When Ni2OsRe (Cmcm) is calculated with r2SCAN, the density is 16.56 g cm⁻³, the energy relative to the most stable decomposition products is 108 meV per atom, the cohesive energy is 6.19 eV atom⁻¹ and the total DOS at the Fermi energy is 0.76 per eV per atom.
When F6InSc (Imma) is calculated with r2SCAN, the density is 2.73 g cm⁻³, the energy relative to the most stable decomposition products is 24 meV per atom and the cohesive energy is 4.97 eV atom⁻¹.
We ran a study of an altermagnet's splitting in HSE06 (with r2SCAN+rVV10's k-mesh correction) on CsMn2SbS (I4mm) and found that its HSE06 mean altermagnetic band splitting is 0.247 eV.
When Na2Se2Zn (Ibam) is calculated with r2SCAN+rVV10, the density is 3.87 g cm⁻³ and the cohesive energy is 2.97 eV atom⁻¹.